Within HSE, defect complex of an oxygen vacancy and an added fluorine atom near the a-SiO<sub>2</sub>/a-InGaZnO<sub>4</sub> heterointerface (3.1 Å into the amorphous InGaZnO4 from interface 2) (remark: one site in one model; a lower structure may be missing; not checked against measurements) is found to have an E<sub>bind</sub> of F (isolated-atom reference, positive = stable against loss of the atom), E<sub>F</sub> at the amorphous InGaZnO<sub>4</sub> VBM of 3.04 eV and a detachment energy of fluorine as a free atom when the Fermi level lies at midgap of amorphous InGaZnO<sub>4</sub> of 4.35 eV.
Within HISS, an O vacancy with added F near the interface of Al2O3 on As-terminated In0.5Ga0.5As(001) (1.0 Å into the amorphous Al2O3 from interface 1, the upper As-terminated (001) face of In0.5Ga0.5As against Al2O3) (remark: one site in one model; includes a wider rearrangement of the stack; not checked against measurements) is found to have a F BE w.r.t. isolated atom (Fermi level at In<sub>0.5</sub>Ga<sub>0.5</sub>As VB maximum, positive = bound) of 5.25 eV, a F removal energy referenced to the free atom at E<sub>F</sub> = (E<sub>c</sub> + E<sub>v</sub>)/2 of In<sub>0.5</sub>Ga<sub>0.5</sub>As (positive if bound) of 4.83 eV and an E<sub>bind</sub>(F) (isolated-atom reference, exothermic positive, E<sub>F</sub> = E<sub>CBM</sub> of In<sub>0.5</sub>Ga<sub>0.5</sub>As) of 4.41 eV.
Within HSE06+D3(BJ), an O vacancy with added F near the interface of amorphous HfO2 on monolayer WSe2 (2.0 Å into the amorphous HfO2 from interface 1) (remark: one site in one model; the defect moves or rebonds away from this site; includes a wider rearrangement of the stack; a lower structure may be missing; not checked against measurements) is found to have a binding energy (positive if bound) relative to a free F atom (Fermi level at the VBM of monolayer WSe2) of 5.52 eV, a binding energy (positive if bound) relative to a free F atom (Fermi level at mid-gap of monolayer WSe2) of 6.39 eV and a binding energy (positive if bound) relative to a free F atom (Fermi level at the CBM of monolayer WSe2) of 7.27 eV.
defect complex of an oxygen vacancy and an added fluorine atom near the a-HfO<sub>2</sub>/a-InGa<sub>3</sub>Zn<sub>2</sub>O<sub>8</sub> heterointerface (2.5 Å into the amorphous InGa3Zn2O8 from interface 1) was studied in HISS (remark: one site in one model; includes a wider rearrangement of the stack; a lower structure may be missing; not checked against measurements), where its E<sub>bind</sub> of F (isolated-atom reference, positive = stable against loss of the atom), E<sub>F</sub> at the amorphous InGa<sub>3</sub>Zn<sub>2</sub>O<sub>8</sub> VBM equals 1.85 eV and its detachment energy of fluorine as a free atom when the Fermi level lies at midgap of amorphous InGa<sub>3</sub>Zn<sub>2</sub>O<sub>8</sub> equals 3.75 eV.
defect complex of an oxygen vacancy and an added fluorine atom near the a-Al<sub>2</sub>O<sub>3</sub>/a-InGaZnO<sub>4</sub> heterointerface (1.4 Å into the amorphous Al2O3 from interface 2) was studied in r²SCAN (remark: one site in one model; a nearby site is lower; a lower state of another sort isn't counted; a lower structure may be missing; not checked against measurements), where its E<sub>bind</sub> of F (isolated-atom reference, positive = stable against loss of the atom), E<sub>F</sub> at the amorphous InGaZnO<sub>4</sub> VBM equals 4.11 eV, its detachment energy of fluorine as a free atom when the Fermi level lies at midgap of amorphous InGaZnO<sub>4</sub> equals 4.86 eV and its binding energy E<sub>b</sub> referenced to an isolated F atom, positive for a bound state, for the Fermi level at the conduction band minimum of amorphous InGaZnO<sub>4</sub> equals 5.62 eV.
defect complex of an oxygen vacancy and an added fluorine atom near the a-HfO<sub>2</sub>/a-SiO<sub>2</sub> heterointerface (0.3 Å into the amorphous HfO2 from interface 1) was studied in HISS (remark: one site in one model; its depth differs with its charge; not checked against measurements), where its binding energy E<sub>b</sub> referenced to an isolated F atom, positive for a bound state, with the defect charge unchanged at +1 equals 7.09 eV.
defect complex of an oxygen vacancy and an added fluorine atom near the a-Al<sub>2</sub>O<sub>3</sub>/a-InGaZn<sub>4</sub>O<sub>7</sub> heterointerface (0.7 Å into the amorphous Al2O3 from interface 1) was studied in r²SCAN (remark: one site in one model; includes a wider rearrangement of the stack; not checked against measurements), where its binding energy E<sub>b</sub> referenced to an isolated F atom, positive for a bound state, with the defect charge unchanged at +1 equals 6.86 eV.
an O vacancy with added F near the interface of amorphous HfO2 on amorphous In3GaZn2O8 (0.5 Å into the amorphous In3GaZn2O8 from interface 1) was studied in HSE (remark: one site in one model; not checked against measurements), where its binding energy E<sub>b</sub> referenced to an isolated F atom, positive for a bound state, with the defect charge unchanged at +1 equals 6.18 eV and its binding energy E<sub>b</sub> referenced to an isolated F atom, positive for a bound state, for the Fermi level at the conduction band minimum of amorphous In<sub>3</sub>GaZn<sub>2</sub>O<sub>8</sub> equals 5.07 eV.